NpCoGe (P-1) by r2SCAN meta-GGA => Np-projected spin moment magnitude from a calculation with spin-orbit coupling 3.40 μ_B, Co-projected spin moment magnitude from a calculation with spin-orbit coupling 1.43 μ_B, spin contribution to the total magnetic moment with SOC 2.48 μB per formula unit
Sc2PdGa (P4/mmm) by r2SCAN meta-GGA => Sc-3d N(EF) per eV per Sc atom 0.55, Pd-4d N(EF) per eV per Pd atom 0.19, Ga-4s N(EF) per eV per Ga atom 0.035, Ga-4p N(EF) per eV per Ga atom 0.28
Ti2Rh3Zn (P4/mmm) by r2SCAN meta-GGA => Ti-site Vzz 1.42 ×10²¹ V/m², titanium electric field gradient (EFG) asymmetry parameter 0.00, magnitude of CQ(Ti) 8.46 MHz, highest zero-field quadrupole resonance frequency of the Ti nuclei 1.81 MHz, Zn-site Vzz -0.97 ×10²¹ V/m², zinc electric field gradient (EFG) asymmetry parameter 0.00
CaNbSi2O7 (C2) by r2SCAN meta-GGA => magnetic Curie temperature 9.0 K, magnetic transition temperature (MFA) 12 K, θCW 12 K, spin wave (SW) bandwidth WSW 11 meV, spin stiffness D 29 meV Å², exchange stiffness 0.09 pJ/m
BaBi4O6Br2 (I4/mmm) by r2SCAN+rVV10 => Pugh ratio (K/G) 1.64, P-wave velocity VP 3.27 km/s, shear sound velocity 1.90 km/s, average acoustic velocity 2.11 km/s, θD 233 K, minimum phonon thermal conductivity 0.54 W/m·K
CsTaV2O8 (P21/m) by r2SCAN meta-GGA => electron effective mass along the b axis 2.2 m₀, me* at 6° from a 4.5 m₀, effective electron mass at 6° to the ab-plane normal 24 m₀
ScV6Ga6 (Immm) by r2SCAN meta-GGA => mean atomic volume 15.8 Å^3/atom
Pd2GaAl4 (R-3m) by r2SCAN meta-GGA => bare Drude plasma energy 6.99 eV, lowest principal unscreened plasma frequency 5.48 eV, position of the lowest plasmon resonance 16.01 eV, −Re(ε)/Im(ε) at a wavelength of 633 nm 1.2, solar absorptance αs (opaque) 28 %, daylight transmission at 10 nm thickness 40 %
AgNb3O8 (Cm) by r2SCAN meta-GGA => me* (DOS) 1.6 m₀, CB effective density of states at room temperature 5.1e+19 per cm³, ΔE to next CB 0.58 eV, mh* 5.9 m₀, DOS effective mass m*_DOS (holes) 8.1 m₀, hole effective density of states (Nv) at room temperature 5.8e+20 per cm³
Mg6AgZn5 (Cmmm) by r2SCAN meta-GGA => reflectance dip wavelength 490 nm, reflectance at the dip 77 %
ScNbIr2Bi2 (Pmn21) by HSE06 hybrid DFT => computed Eg (direct) 0.83 eV, computed band-gap energy (incl. SOC) 0.79 eV, computed Eg^dir (with SOC) 0.79 eV
Mg3NF3 (Pm-3m) by r2SCAN meta-GGA => Mg-site Vzz -4.45 ×10²¹ V/m², magnesium electric field gradient (EFG) asymmetry parameter 0.00, magnitude of CQ(Mg) 21.4 MHz, highest zero-field quadrupole resonance frequency of the Mg nuclei 6.42 MHz, N-site Vzz 0.00 ×10²¹ V/m², F-site Vzz -4.72 ×10²¹ V/m²
Ta2Ru3Ga (Cmmm) by r2SCAN meta-GGA => σ_abs/V for a small spherical nanoparticle in water at λ = 400–700 nm 6.4 μm²/μm³, σ_abs/V for a small spherical nanoparticle in water at λ = 700–1350 nm 4.1 μm²/μm³
Ca4MgRh (C2/c) by r2SCAN meta-GGA => Rh 4d electron count per atom (filled states) 9.0, centre of gravity of the occupied Rh 4d states with respect to the Fermi energy -1.94 eV
Mg3Ag3Au2 (Pmmm) by r2SCAN meta-GGA => real part of the dielectric function at 633 nm -23, Im(ε) at 633 nm 7.9
Li3Tc2O6 (C2/m) by r2SCAN meta-GGA => shortest Tc–O bond length 1.95 Å, shortest Li–O bond length 2.05 Å
Na4MgGe2S6 (C2) by r2SCAN meta-GGA => energy separation between the two highest valence bands 0.39 eV
Na2CeSbTe4 (P2/m) by r2SCAN+rVV10 shifted to the HSE06 gap => computed offset of the absorption onset above the band gap 1.47 eV, direct-transition absorption onset at α = 10 × 10⁴ cm⁻¹ 3.04 eV, direct contribution to the absorption coefficient at 589 nm 0.26 per μm, limiting efficiency of a 0.5-micrometre-thick solar cell based on the direct absorption spectrum 5.7 %
Sm(NH2SO3)3·H2O (P-1) by r2SCAN+rVV10 => S 3p electron count per atom (filled states) 1.3, centre of gravity of the occupied S 3p states with respect to the top of the valence band -6.43 eV, O 2p electron count per atom (filled states) 4.9, centre of gravity of the occupied O 2p states with respect to the top of the valence band -2.92 eV
SrPtSnSi2 (I4mm) by r2SCAN meta-GGA => CIELAB lightness 75, a* coordinate in CIELAB color space 2, colour coordinate b* -1, CIELAB chroma 3
C10H14N2NiO6 (P21) by r2SCAN+rVV10 => C 2p electron count per atom (filled states) 2.5, centre of gravity of the occupied C 2p states with respect to the top of the valence band -5.92 eV, O 2p electron count per atom (filled states) 4.8, centre of gravity of the occupied O 2p states with respect to the top of the valence band -4.52 eV
C4H12N2S2Zn (C2/c) by r2SCAN+rVV10 shifted to the HSE06 gap => direct-transition absorption onset at α = 1 × 10⁴ cm⁻¹ 5.39 eV, computed offset of the absorption onset above the band gap 0.18 eV, direct-transition absorption onset at α = 10 × 10⁴ cm⁻¹ 5.60 eV, direct contribution to the absorption coefficient at 589 nm 0.00 per μm, limiting efficiency of a 0.5-micrometre-thick solar cell based on the direct absorption spectrum 0.0 %
Ba3CoO4 (C2/c) by r2SCAN+U => Co magnetic moment 2.32 μ_B
Mn4ZnSiC2 (P-6m2) by r2SCAN meta-GGA => spectral reflectance R(λ) at 450 nm 49 %, spectral reflectance R(λ) at 550 nm 56 %, spectral reflectance R(λ) at 633 nm 54 %, spectral reflectance R(λ) at 650 nm 54 %